Simulation summary

Q: What does HSE06 on r²SCAN geometries give for an O atom (bonded to 1 Ga and 2 Zn; 3.40 Å from the defect) at an O vacancy holding one H (charge -1; as H on metal; the missing O was bonded to 2 Ga and 2 Zn; nearest metals Ga at 1.8 Å, Zn at 2.5 Å, Ga at 2.9 Å, In at 3.3 Å and Zn at 3.5 Å) in amorphous InGaZnO4 of low density (5.24 g/cm³) (remark: such values missed their lab check; a learned potential made the glass; it may ionize in a larger cell; metals trap two of the electrons, and in HSE06 such forms are almost never as stable as charge +1; includes a lasting rearrangement of the glass; the sign means little, as η is near 1)?
A: The C_Q (e²qQ/h) of ¹⁷O is -3.44 MHz.